Calculated properties

Q: What does DFT (PBE) give for neutral hydrogen in an interstitial position (H_i) in rock-salt ZnO (Fm-3m, #225) (32-atom cell, Zn-rich)?
A: The formation enthalpy is 1.80 eV.

Task: estimate the DFT (PBE) result for a gallium dopant on a silicon site (GaSi) in Ge2SiC (R3m, #160) (1 in 7).
Answer: density of electronic states g(E) within roughly 0.4 eV on either side of the Fermi level 0.150 states/eV per atom

Q: What does DFT (PBEsol) give for the (110) FeTiSb surface (F-43m, #216) (10.4 Å film)?
A: The magnetic moment is 0.22 μ_B/atom.

Q: What does DFT (PBE) give for a neutral aluminum vacancy defect (VAl) in Al2Ru (I4/mmm, #139) (27-atom cell, Al-rich) (remark: doubtful: it includes the strain energy of another functional's geometry)?
A: The formation enthalpy is 2.51 eV.

Q: What does DFT (PBE) give for AlGaLi2O4 (C2/m, #12)?
A: The ΔE_f is -2.34 eV/atom.

Task: estimate the DFT (PBEsol) result for a (110) film of Zr2PdZn (about 10 Å thick, with Pt for the outermost Pd).
Answer: density of electronic states g(E) within roughly 0.2 eV on either side of the Fermi level 1.200 states/eV per atom

Task: estimate the HSE06@PBE result for a neutral germanium-on-silicon antisite defect (GeSi) (site 2 of 4) in SiGe (P3m1, #156) (32-atom cell).
Answer: computed largest gap near E_F 0.784 eV and computed E_LUMO − E_HOMO 0.784 eV
Measurements on Si0.5Ge0.5 (alloy, amorphous) find an optical gap of 1.45 eV (film, hydrogenated a-Si,Ge:H, about 50 at.% Ge, glow discharge, Tauc plot).

Task: estimate the PET-MAD-S 1.6 (machine-learned potential) result for a tin dopant on a gallium site (SnGa) in GaAs (P-3m1, #164) (1 in 18).
Answer: substitution energy E_sub 0.21 eV

Q: What does DFT (PBEsol) give for a neutral bismuth-on-tellurium antisite defect (BiTe) in BiScO2Te (Fmm2, #42) (under -2% of biaxial strain in the (110) plane (on the ordered crystal's own axes), 25-atom cell, from the pure elements)?
A: The formation enthalpy is 1.60 eV.

Q: What does DFT (PBE) give for the (110) CuNiSe2S2 surface (P2/m, #10) (8.7 Å film)?
A: The density of electronic states g(E) within roughly 0.2 eV on either side of the Fermi level is 0.590 states/eV per atom.

Q: What does r2SCAN meta-GGA give for TiSi3C4 (P3m1, #156)?
A: The ΔE_f is -0.28 eV/atom.

Task: estimate the DFT (PBE) result for the (11-20) surface of HfZrCN (R3m) (6.5 Å film) (remark: doubtful: it includes the strain energy of another functional's geometry).
Answer: surface energy 3.13 J/m^2

Q: What does MACE-MPA-0 (machine-learned potential) give for Al2NiTi (I4/mmm, #139)?
A: The average volume per atom is 13.8 Å³ per atom.

Task: estimate the RPBE+D3 result for the (010) SnSiO4 surface (P2_1/c, #14) (4.6 Å film).
Answer: computed E_gap 2.23 eV

Q: What does DFT-LDA give for the (11-20) Al2PAs surface (R3m, #160) (7.9 Å film)?
A: The CBM depth below vacuum is 4.58 eV.

Q: What does DFT (PBE) give for a neutral C vacancy (site 4 of 4) in ZrTa2C3 (Pmmm) (24-atom cell)?
A: The mean radial displacement of the defect's first coordination shell (positive outward) is 0.105 Å and the maximum displacement of a host atom from its unrelaxed position is 0.157 Å.

Task: estimate the r2SCAN meta-GGA result for Ba2NbRuO6 (Fm-3m).
Answer: density of electronic states g(E) within roughly 0.4 eV on either side of the Fermi level 0.262 states/eV per atom, spin polarisation near the Fermi level -89.31 %, G_H 76.26 GPa, modulus of elasticity (Hill average) 200.6 GPa, largest local spin magnetic moment μ_spin 0.632 μ_B and Hill-averaged Poisson ratio 0.315

Task: estimate the DFT (PBEsol) result for Fe2SeTe (P-6m2) (remark: without LO-TO splitting).
Answer: ω_max(Γ) 216 1/cm

Q: What does HSE06 hybrid DFT give for a carbon dopant on a nitrogen site (CN) (next to 3 Si) in Ge3Si3N8 (R3, #146) (1 in 16)?
A: The computed E_LUMO − E_HOMO is 2.392 eV, the net spin magnetic moment per cell is 1 μ_B and the largest local spin magnetic moment μ_spin is 0.378 μ_B.

Task: estimate the HSE06@PBE result for the (110) zinc-blende ZnTe surface (17.5 Å film).
Answer: computed E_gap 2.35 eV
As measured, bulk ZnTe (F-43m) has a band gap of 2.26 eV (bulk).

Q: What does RPBE give for the (010) TiGeSi surface (C2/c, #15) (8.3 Å film)?
A: The density of electronic states g(E) within roughly 0.2 eV on either side of the Fermi level is 0.535 states/eV per atom.

Task: estimate the DFT (PBEsol) result for Al2Hg3CdPd2 (Pm, #6).
Answer: density ρ 10.89 g/cm^3, ⟨d_NN⟩ 2.642 Å, lattice constant a 6.496 Å, lattice parameter b 3.435 Å, unit cell dimension c 6.720 Å and cell angle beta (conventional cell) 94.44 deg

Q: What does DFT-LDA give for the (11-20) AlTlSSe surface (R3m, #160) (5.5 Å film)?
A: The surface energy is 0.43 J/m^2.

Q: What does r2SCAN meta-GGA give for a neutral Mg vacancy (site 2 of 2) in Mg2TiSiO6 (R3) (40-atom cell, from the pure elements)?
A: The formation enthalpy is 9.40 eV.